Simulation summary

With DFT (r2SCAN), we obtain for Al3 Sr2 [Fdd2] a crystal density of 3.04 g/cm³, a decomposition energy (negative if stable) of 64 meV/atom, a cohesive energy per atom of 3.10 eV per atom and a total DOS at the Fermi energy of 0.65 per eV per atom.

With vdW-DF-cx, we obtain for Al2 Ga1 Zn1 [P4/mmm] a crystal density of 4.85 g/cm³, a decomposition energy (negative if stable) of 39 meV/atom and a total DOS at the Fermi energy of 0.36 per eV per atom.

Calculations on Al4 As2 S3 [Pca21] with DFT (r2SCAN) yield a crystal density of 2.88 g/cm³, a decomposition energy (negative if stable) of 18 meV/atom and a cohesive energy per atom of 4.17 eV per atom.

Calculations on Mn1 O3 Ra1 [P63/mmc] with DFT (r2SCAN) yield a crystal density of 7.61 g/cm³, a decomposition energy (negative if stable) of -47 meV/atom and a cohesive energy per atom of 5.21 eV per atom.

Calculations on Ba7LaSi16 [P-3m1] with r2SCAN+rVV10 yield a crystal density of 4.34 g/cm³, a decomposition energy (negative if stable) of 28 meV/atom, a cohesive energy per atom of 4.51 eV per atom and a total DOS at the Fermi energy of 0.25 per eV per atom.

With DFT (r2SCAN), we obtain for Zn2ZrTiN4 [Pmc21] a crystal density of 5.33 g/cm³, a decomposition energy (negative if stable) of 27 meV/atom and a cohesive energy per atom of 5.13 eV per atom.

Calculations on CdIr2Se4 [Fd-3m] with DFT (r2SCAN) yield a crystal density of 8.75 g/cm³, a decomposition energy (negative if stable) of 11 meV/atom and a cohesive energy per atom of 4.11 eV per atom.

Calculations on Au1 Bi8 Pd3 [R-3] with r2SCAN+rVV10 yield a crystal density of 11.64 g/cm³, a decomposition energy (negative if stable) of 18 meV/atom, a cohesive energy per atom of 3.28 eV per atom and a total DOS at the Fermi energy of 0.39 per eV per atom.

Calculations on Li2 Pd1 [R-3m] with rev-vdW-DF2 yield a crystal density of 4.34 g/cm³, a decomposition energy (negative if stable) of 98 meV/atom and a total DOS at the Fermi energy of 0.32 per eV per atom.

With DFT (r2SCAN), we obtain for Sc3 Se5 Y2 [R-3m] a crystal density of 5.40 g/cm³, a decomposition energy (negative if stable) of 30 meV/atom, a cohesive energy per atom of 5.17 eV per atom and a total DOS at the Fermi energy of 0.59 per eV per atom.

With r2SCAN+U, we obtain for Ca4MgO5 [C2/m] (no spin) a crystal density of 3.40 g/cm³.

Calculations on La1 O4 Pd3 [Pm-3n] with DFT (r2SCAN) yield a crystal density of 8.38 g/cm³, a decomposition energy (negative if stable) of 31 meV/atom, a cohesive energy per atom of 4.99 eV per atom and a total DOS at the Fermi energy of 0.39 per eV per atom.

Calculations on Ir1 S2 Te1 Y1 [Pnma] with DFT (r2SCAN) yield a crystal density of 7.57 g/cm³, a decomposition energy (negative if stable) of 234 meV/atom and a cohesive energy per atom of 5.04 eV per atom.

With DFT (r2SCAN), we obtain for Al2 Mg1 P4 Si1 [P-42m] a crystal density of 2.32 g/cm³ and a cohesive energy per atom of 3.97 eV per atom.

Calculations on Ge2 V1 [I4/mmm] with DFT (r2SCAN) yield a crystal density of 7.50 g/cm³, a decomposition energy (negative if stable) of 144 meV/atom, a cohesive energy per atom of 4.22 eV per atom and a total DOS at the Fermi energy of 0.40 per eV per atom.

Calculations on Fe2Te3Se [Pm] with r2SCAN+rVV10 yield a crystal density of 8.02 g/cm³ and a cohesive energy per atom of 3.47 eV per atom.

Calculations on NiRhIn2 [Fm-3m] with r2SCAN+rVV10 yield a crystal density of 10.34 g/cm³, a cohesive energy per atom of 4.30 eV per atom and a total DOS at the Fermi energy of 0.59 per eV per atom.

With r2SCAN+rVV10, we obtain for B2 S4 W1 [P3m1] a crystal density of 5.07 g/cm³, a decomposition energy (negative if stable) of 14 meV/atom and a cohesive energy per atom of 5.42 eV per atom.

Calculations on In1 Lu1 O7 Sb1 Y1 [Imma] with DFT (r2SCAN) yield a crystal density of 7.29 g/cm³ and a cohesive energy per atom of 5.77 eV per atom.

Calculations on Nd3 O12 Sr1 Ti4 [Pm] with DFT (r2SCAN) yield a crystal density of 6.22 g/cm³, a decomposition energy (negative if stable) of -2 meV/atom and a total DOS at the Fermi energy of 0.23 per eV per atom.

With DFT (r2SCAN), we obtain for Bi4 O12 Ti3 [I-43d] a crystal density of 6.19 g/cm³, a decomposition energy (negative if stable) of 34 meV/atom and a cohesive energy per atom of 5.27 eV per atom. Measurements on Bi4 O12 Ti3 (orthorhombic, Aea2) find a density of 7.85 g/cm³.

With r2SCAN+D4, we obtain for LuBiAlTe3 [P-3m1] a crystal density of 6.41 g/cm³ and a decomposition energy (negative if stable) of 57 meV/atom.

With DFT (r2SCAN), we obtain for Li2 O2 Ti1 [P31m] a crystal density of 3.59 g/cm³, a decomposition energy (negative if stable) of 186 meV/atom and a cohesive energy per atom of 4.86 eV per atom.

Calculations on C1 Hf1 N1 Ta1 [R-3m] with DFT (r2SCAN) yield a crystal density of 14.02 g/cm³, a cohesive energy per atom of 7.88 eV per atom and a total DOS at the Fermi energy of 0.33 per eV per atom.